Calculations on a Ga atom (neighbours O at 1.81, 1.82 and 1.87 Å; H at 1.65 Å; nearest metal Ga at 2.81 Å; 1.65 Å from the defect) at an O vacancy holding one H (charge +1; as H on metal; the missing O was bonded to 3 Ga; nearest metals Ga at 1.7 Å, Ga at 2.0 Å, Ga at 2.2 Å, Ga at 3.5 Å and Ga at 3.5 Å) in non-crystalline In–Ga–Zn oxide with [In]:[Ga]:[Zn] = 1:3:2 with HSE06 ΔSCF on r²SCAN geometries (remark: not checked against measurements; a learned potential made the glass; without the cell's charged background, about 0.2 eV higher per unit of positive charge) yield a ΔE_B(Ga 2p) with respect to the pristine-film Ga average of 0.25 eV.

Calculations on an intermediate in the gas-phase ligand-exchange reaction BBr3 + AlH3 → BHBr2 + AlH2Br (singlet, with both the old and the new bonds) with ωB97M-V//ωB97X-D3(BJ) (remark: not checked against measurements) yield a ΔH(298 K) relative to separated reactants of -111.5 kJ mol⁻¹.

Calculations on bis(ethylcyclopentadienyl)ruthenium adsorbed on a full inhibitor layer of (dimethylamino)dimethyl(3,3,3-trifluoropropyl)silane (bound by SiMe2(C2H4CF3)(NMe2) + H* → SiC5H10F3* + C2H7N; 0.7 per nm²) on amorphous SiO2 with a methylated surface, used as a model of SiOCH, having 2.8 Si-CH3 and 1.4 OH per square nanometer (1.45 nm² cell) with r²SCAN+rVV10 (remark: not checked against measurements; one patch of a glass that a learned potential made; the slab may have a lower form) yield an energy of molecular adsorption, with negative values meaning bound of -0.71 eV.

With r²SCAN+rVV10, we obtain for a shorted capacitor of polar (Pca21) Hf0.5Zr0.5O2 (001) between RhAl(110) electrodes (8 cation planes thick, ordered alloy, CsCl-type RhAl strained to fit the film, abrupt single-domain model, polarization counted from cubic fluorite, planes counted from the interface that the polarization points away from) (remark: not checked against measurements) a Fermi-level density of states of cation layer 1 of 0.047 per eV per cation, a Fermi-level density of states of cation layer 2 of 0.0020 per eV per cation, a Fermi-level density of states of cation layer 3 of 0.00017 per eV per cation, a Fermi-level density of states of cation layer 4 of 1.6e-05 per eV per cation, a Fermi-level density of states of cation layer 5 of 3.2e-05 per eV per cation and a Fermi-level density of states of cation layer 6 of 0.00038 per eV per cation.

With r²SCAN, we obtain for C at the Σ11 (113)[1-10] symmetric tilt grain boundary in bcc Mo (one solute atom per 0.99 nm²) (remark: not checked against measurements) a solute segregation energy at the fracture surface, lowest-energy site of both surfaces, relative to an interstitial site in bulk Mo (negative means attraction to the surface) of -2.41 eV.

Calculations on a short-circuited Au(001)/BaTiO3(001)/Au(001) capacitor with a tetragonal P4mm film (17 cation planes thick, ending in BaO, fcc Au strained to fit the film, abrupt single-domain model) with TASK on r²SCAN+rVV10 geometries (remark: not checked against measurements) yield an out-of-plane E-field in the film (negative if depolarizing) of -1.7 MV/cm.

Calculations on the Pd–Cd pair (neutral atoms, isolated) (lowest electronic state found, classical scattering by the repulsive part of the potential, by centre-of-mass energy) with scalar-relativistic r²SCAN (remark: not checked against measurements) yield a momentum-transport cross section for collisions at 100 eV of 5.25 Å², a momentum-transport cross section for collisions at 300 eV of 3.37 Å², a momentum-transport cross section for collisions at 1000 eV of 1.88 Å² and a momentum-transport cross section for collisions at 3000 eV of 1.04 Å².

Calculations on an O atom (bonded to 4 Zn; 3.06 Å from the defect) at an O vacancy (charge +2; the missing O was bonded to 2 In and 1 Zn; nearest metals In at 2.3 Å, Zn at 2.3 Å, In at 2.7 Å, Zn at 2.8 Å and Zn at 2.9 Å) in amorphous oxide of In and Zn in the atomic ratio 1:3 with LAK on r²SCAN geometries (remark: such values missed their lab check; a learned potential made the glass) yield a ¹⁷O quadrupole coupling C_Q (eQV_zz/h) of 1.72 MHz.